Within hybrid DFT (HSE06), Mg6RuO8 [Fm-3m] is found to have a calculated direct band gap of 2.08 eV. SbI [C2/m] was studied in hybrid DFT (HSE06), where its calculated direct band gap equals 1.34 eV. CeSiO4 [I41/amd] was studied in hybrid DFT (HSE06), where its calculated direct band gap equals 3.23 eV. Within hybrid DFT (HSE06), Sc2TeS2 [Fddd] is found to have a calculated direct band gap of 0.68 eV. AlFeSr2O6 [Fm-3m] was studied in r²SCANh, where its calculated direct band gap equals 1.14 eV, its D_calc equals 5.53 g/cc and its energy above the convex hull of competing phases equals 46 meV/atom. BaFe2O4 [Cmc21] was studied in hybrid DFT (HSE06), where its calculated direct band gap equals 4.69 eV. Within hybrid DFT (HSE06), defect chalcopyrite HgGa2Se4 [I-4] is found to have a calculated direct band gap of 1.90 eV. Experimentally, HgGa2Se4 (I-4) has a smallest direct gap of 1.95 eV (thiogallate, 300 K, optical). Within hybrid DFT (HSE06), TlNaS3 [Cmc2_1] is found to have a calculated direct band gap of 1.33 eV. GaMg2CuS4 [I-4] was studied in hybrid DFT (HSE06), where its calculated direct band gap equals 2.98 eV and its calculated fundamental gap including spin–orbit effects equals 2.96 eV. Within hybrid DFT (HSE06), phosphorus(V) fluoride [P6_3/mmc] is found to have a calculated direct band gap of 9.78 eV. TiCrO4 [I4_1md] was studied in r²SCANh, where its calculated direct band gap equals 0.77 eV, its D_calc equals 4.62 g/cc and its energy above the convex hull of competing phases equals 49 meV/atom. Within hybrid DFT (HSE06), clinohedrite (CaZnSiO4·H2O) is found to have a calculated direct band gap of 5.66 eV. Within hybrid DFT (HSE06), BiAl2As [I-42d] is found to have a calculated direct band gap of 1.40 eV. LiCaP [P-6m2] was studied in hybrid DFT (HSE06), where its calculated direct band gap equals 2.07 eV. Rb2HgSnS4 [I-42m] was studied in hybrid DFT (HSE06), where its calculated direct band gap equals 2.94 eV and its calculated fundamental gap including spin–orbit effects equals 2.91 eV. Ca3AsBr3 [Pm-3m] was studied in hybrid DFT (HSE06), where its calculated direct band gap equals 2.53 eV and its calculated fundamental gap including spin–orbit effects equals 2.45 eV. Sc3RhO6 [R-3] was studied in hybrid DFT (HSE06), where its calculated direct band gap equals 3.85 eV. Within hybrid DFT (HSE06), Ca2BaBr6 [P-31m] is found to have a calculated direct band gap of 5.93 eV and a calculated fundamental gap including spin–orbit effects of 5.81 eV. Within hybrid DFT (HSE06), Sc3GaO6 [R-3] is found to have a calculated direct band gap of 6.37 eV and a calculated fundamental gap including spin–orbit effects of 6.26 eV. BaPt2S3 [P41212] was studied in hybrid DFT (HSE06), where its calculated direct band gap equals 2.28 eV and its calculated fundamental gap including spin–orbit effects equals 2.06 eV. Within hybrid DFT (HSE06), HfZnN2 [P3m1] is found to have a calculated direct band gap of 3.73 eV. TeCl [C2/m] was studied in hybrid DFT (HSE06), where its calculated direct band gap equals 1.58 eV. Within hybrid DFT (HSE06), HgAg2SiTe3Se [Cm] is found to have a calculated direct band gap of 0.93 eV. Within hybrid DFT (HSE06), Mg2SnSiN4 [I-42m] is found to have a calculated direct band gap of 3.18 eV.